DFT results

Compound	Space group	Case	Functional	out-of-plane displacement of outer nitrogen atoms (positive away from the slab centre) [Å]
CrN2	P63/mmc	(0001) surface, ending in N over Cr	r²SCAN	-0.11